Computed values

Formula  Space group  System  Method  Remark  E − E(C222 ordering) [meV atom⁻¹]
orthorhombic ordered CdSe$_{0.5}$Te$_{0.5}$  C222, no. 21  P$\bar{4}$m2 ordering  r2SCAN  -  5.221
orthorhombic Sr$_2$PdAu$_3$Ge$_4$  Ibam, no. 72  Ibam ordered phase, 50% dissimilar pairs  optB88-vdW  doubtful: it includes the strain energy of another functional's geometry  0.316
monoclinic ordered Hf$_{0.25}$Ti$_{0.75}$O$_2$  P2/c, no. 13  P2/c ordered phase, 50% dissimilar pairs  GFN1-xTB (tight binding)  -  6.980
Ga2AlP3  I-4m2  -  r2SCAN  doubtful: it includes the strain energy of another functional's geometry  -0.444
PbSi2Ge3  F222  -  PET-MAD-S 1.6 (machine-learned potential)  -  -0.861
In3P2As  I-4m2  -  PBE  -  0.202
monoclinic ordered Ga$_{0.5}$Al$_{0.5}$As  C2, no. 5  -  SCAN  doubtful: it includes the strain energy of another functional's geometry  -0.479
orthorhombic HfGeSi$_2$O$_8$  P222$_1$, no. 17  -  LAK  doubtful: it includes the strain energy of another functional's geometry  -35.46
tetragonal GaAl$_2$P$_3$  I$\bar{4}$m2, no. 119  -  PBE  doubtful: it includes the strain energy of another functional's geometry  -0.294